[PBEsol] YPd3S4 (Pm-3n): density of states N(E) averaged over approximately E_F ± 0.4 eV = 0.292 states/eV per atom
[HSE12] TaMn, slab model of the (110) surface, thickness: approx. 13 Å: calculated bandgap = 0.0 eV
[r2SCAN] BaRh2In (10-10) surface (R-3m), thickness t = 8.0 Å: calculated bandgap = 0.0 eV
[PBEsol] TaNb2Al9 (1 0 0) surface (C2/m), thickness t = 12.8 Å: surface formation energy = 2.4 J/m²
[r2SCAN] Hf3Au5 (1 1 0) surface (P4/mmm), thickness t = 9.9 Å: work function = 4.5 eV
[HSE06] Sn3SiSe6O2 (C222) (remark: doubtful: it includes the strain energy of another functional's geometry): mixing energy relative to Sn3SiO8 and Sn3SiSe8 in the C222 structure = 134.8 meV atom⁻¹
[LDA] Fe2Ni5 (0 0 1) surface (C2/c), thickness t = 12.7 Å: calculated bandgap = 0.0 eV
[HSE06] BaPtBi3 (P1), Cs substituting for Ba, 1 in 6: substitution energy = 1.9 eV
[rMS-RPBEl] InGe6Te8 (R-3), sheet, 1 layer: density of states N(E) averaged over approximately E_F ± 0.2 eV = 0.786 states/eV per atom
[r²SCAN+D3(BJ)] WMo4S5Se5 (Cm): lattice parameter a = 15.78 angstrom, unit cell dimension b = 3.239 angstrom, cell length c = 11.29 angstrom, mass per unit volume = 6.466 g/cm³, ⟨d_NN⟩ = 2.438 angstrom, lattice angle β of the conventional cell = 92.09 °
[SCAN+rVV10] Cd2SnGeAs4 (I-42m), neutral interstitial Cu atom, 32-atom simulation cell, with respect to the elemental phases (remark: doubtful: it includes the strain energy of another functional's geometry): defect formation energy = 0.8 eV
[HSE06] MgHgZn2SeS3 (Cm): elastic-constant Debye temperature T_D = 260.8 K
[HSE06] ordered Mg0.25Cd0.75Se (P-43m): calculated bandgap = 2.0 eV
[MACE-MPA-0 (machine-learned potential)] Ag5Cu2Au (Pmm2): transverse wave speed c_T in a polycrystalline solid = 1.615 km/s, elastic-constant Debye temperature T_D = 212.6 K
[r2SCAN] MgIn2GeO6 (R3): lattice parameter a = 5.249 angstrom, cell length c = 13.84 angstrom
[optB88-vdW] Mg3MoN4 (Pmn2_1), substitutional Ga impurity at the Mg site (site 1 of 2), substitution level 1/12: total magnetic moment per cell = 1 Bohr magnetons, maximum spin magnetic moment on a single atom = 0.189 Bohr magnetons